Computed values

TlSnBrF$_2$ (space group Amm2); rev-vdW-DF2; heat of formation: -1.63 eV per atom
LaYTc$_4$Si$_4$ (space group P4/mmm); DFT-r2SCAN; heat of formation: -0.64 eV per atom
cubic Heusler LuPt$_2$In; DFT-PBEsol; heat of formation: -0.91 eV per atom
Li$_4$MgTiAl$_2$ (space group R$\bar{3}$m); DFT-r2SCAN; heat of formation: 0.00 eV per atom